ordered In0.375Al0.625N [Cm], substitutional Pb impurity at the Al site (site 4 of 5), site fraction 1/10 / DFT (PBEsol) (remark: doubtful) / net spin magnetic moment per cell 0.107 μ_B / maximum site-projected spin moment 0.021 μ_B
PRb6Te5Zn3 [P-1], large pair separation / DFT-LDA / net spin magnetic moment per cell 2 μ_B / maximum site-projected spin moment 0.748 μ_B
ordered W0.25Mo0.75S1.5Te0.5 [P3m1], substitutional Fe impurity at the Mo site (site 1 of 3), site fraction 1/9 / rVV10 / net spin magnetic moment per cell 2 μ_B / maximum site-projected spin moment 1.284 μ_B
iron gold oxide Fe3AuO [Cmcm], substitutional S impurity at the O site, site fraction 1/6 / HISS / net spin magnetic moment per cell 61.9 μ_B / maximum site-projected spin moment 3.475 μ_B
LaYO3 [Imma], Ca substituting for La, 1 in 6 / optPBE-vdW / net spin magnetic moment per cell 0.906 μ_B / maximum site-projected spin moment 0.402 μ_B
PbN2S2 [P212121], neutral N vacancy (1-fold site), 40-atom cell / rVV10 / net spin magnetic moment per cell 1 μ_B / maximum site-projected spin moment 0.313 μ_B
A15 AlV3, substitutional Ir impurity at the Al site, site fraction 1/8 / DFT (PBEsol) (remark: doubtful) / net spin magnetic moment per cell 0.002 μ_B
ordered Hf0.25Zr0.5Ti0.25O2 [P-42m], neutral Li interstitial, simulation box of 24 atoms / MGGAC / net spin magnetic moment per cell 1 μ_B / maximum site-projected spin moment 0.464 μ_B
CaMgGe [P4/nmm], P substituting for Ge, 1 in 8 / DFT (r2SCAN) (remark: doubtful) / net spin magnetic moment per cell 0.905 μ_B
Bi2La7N2Sb [I4/mmm], substitutional Fe impurity at the Bi site, site fraction 1/4 / hybrid DFT (HSE06) / net spin magnetic moment per cell 3.01 μ_B / maximum site-projected spin moment 3.327 μ_B
ordered Mg0.25Cd0.25Zn0.5Te [I-4], substitutional vanadium impurity at the Zn site (site 1 of 2), site fraction 1/8 / DFT (r2SCAN) / net spin magnetic moment per cell 3 μ_B / maximum site-projected spin moment 2.687 μ_B
hexagonal GaO3Y [P63cm], substitutional Cd impurity at the Y site (site 1 of 2), site fraction 1/6 / AM05 / net spin magnetic moment per cell 1 μ_B / maximum site-projected spin moment 0.113 μ_B
platinum silver sulfide Pt2AgS4 [P2/m], substitutional As impurity at the S site (next to 2 Ag and 2 Pt), site fraction 1/16 / r2SCAN+rVV10 / net spin magnetic moment per cell 1 μ_B / maximum site-projected spin moment 0.311 μ_B
Mg2CuGaS4 [I-42m], As substituting for S, 1 in 16 / DFT (r2SCAN) / net spin magnetic moment per cell 1 μ_B / maximum site-projected spin moment 0.238 μ_B
Gd-Cu-In compound GdCu4In [F-43m], substitutional Hf impurity at the Gd site, site fraction 1/4 / HSE12s (remark: doubtful) / net spin magnetic moment per cell 21.25 μ_B / maximum site-projected spin moment 6.952 μ_B
Y2CoNiO6 [R-3], neutral Co-on-Y antisite, 40-atom cell / DFT (r2SCAN) / net spin magnetic moment per cell 15.9 μ_B / maximum site-projected spin moment 2.867 μ_B
ordered Mg0.375Cd0.25Zn0.375O [Cm], neutral vacant Zn site (site 3 of 3), simulation box of 32 atoms / DFT (PBEsol) / net spin magnetic moment per cell 1.999 μ_B / maximum site-projected spin moment 0.465 μ_B
rubidium thallium zinc antimonide RbTlZn2Sb2 [P-3m1], neutral vacant Zn site, simulation box of 24 atoms / B3LYP (remark: doubtful) / net spin magnetic moment per cell 0.498 μ_B / maximum site-projected spin moment 0.168 μ_B
γ′-Co4N, substitutional Mg impurity at the Co site (12-fold site), dopant: Mg, 12.5% / hybrid DFT (HSE06) (remark: doubtful: the cells may be in different spin or electronic states, so their differences needn't come from the stated change) / net spin magnetic moment per cell 11.19 μ_B / maximum site-projected spin moment 2.095 μ_B
two-layer pseudowollastonite (CaO3Si) [C2/c], substitutional In impurity at the Si site (site 1 of 2), site fraction 1/6 / DFT (PBEsol) / net spin magnetic moment per cell 0.982 μ_B / maximum site-projected spin moment 0.174 μ_B
calcium manganese oxide Ca2MnO4 [Cmce], neutral vacant O site (6-fold site), simulation box of 28 atoms / PBEsol+U (remark: not the ground state) / net spin magnetic moment per cell 14 μ_B / maximum site-projected spin moment 3.589 μ_B
2H-MoTe2, substitutional Ge impurity at the Mo site, site fraction 1/8 / rev-vdW-DF2 (remark: doubtful: the moment doesn't fit the electron count, so bands are partly filled on this k-mesh) / net spin magnetic moment per cell 0.731 μ_B / maximum site-projected spin moment 0.180 μ_B
C2K2MgO6 [R-3m], substitutional Ag impurity at the Mg site, site fraction 1/4 / r2SCAN+D4 (remark: doubtful: the moment doesn't fit the electron count, so bands are partly filled on this k-mesh) / net spin magnetic moment per cell 0.813 μ_B / maximum site-projected spin moment 0.374 μ_B
Na3InP2O8 [C2/m], Sn substituting for P, 1 in 8 / DFT (r2SCAN) / net spin magnetic moment per cell 1 μ_B / maximum site-projected spin moment 0.701 μ_B
NiAs-type MgTe, substitutional Cr impurity at the Mg site, site fraction 1/24 / BLYP / net spin magnetic moment per cell 4 μ_B / maximum site-projected spin moment 3.937 μ_B
TaNb3O10 [P1], neutral Nb vacancy (site 1 of 3), 28-atom cell / r2SCAN+D3(BJ) / net spin magnetic moment per cell 1 μ_B / maximum site-projected spin moment 0.395 μ_B
titanium niobium molybdenum selenide Ti2NbMoSe8 [Cm], neutral vacant Se site (site 7 of 8), simulation box of 24 atoms / DFT (r2SCAN) / net spin magnetic moment per cell 0.006 μ_B
Al3As4In4P3 [Cm], substitutional Hg impurity at the Al site (site 2 of 3), site fraction 1/9 / r2SCAN+D3(BJ)-ATM (remark: doubtful: the moment doesn't fit the electron count, so bands are partly filled on this k-mesh) / net spin magnetic moment per cell 0.555 μ_B / maximum site-projected spin moment 0.108 μ_B
scandium cobalt phosphide Sc2Co12P7 [P-6], neutral vacant Sc site (12-fold site), simulation box of 42 atoms / DFT (r2SCAN) / net spin magnetic moment per cell 9.759 μ_B / maximum site-projected spin moment 1.128 μ_B
Ti-Cu compound TiCu8 [I4/mmm], substitutional Mn impurity at the Cu site (next to 10 Cu and 2 Ti), site fraction 1/24 / DFT (PBEsol) (remark: doubtful) / net spin magnetic moment per cell 0.592 μ_B
moganite (SiO2) [C2/c], Li substituting for Si (site 2 of 2), 1 in 18 / r2SCAN+D4 / net spin magnetic moment per cell 3 μ_B / maximum site-projected spin moment 0.660 μ_B
cesium iridium oxide Cs3IrO4 [I4/mmm], substitutional Pt impurity at the Ir site, site fraction 1/4 / DFT (PBEsol) (remark: doubtful) / net spin magnetic moment per cell 3 μ_B / maximum site-projected spin moment 0.888 μ_B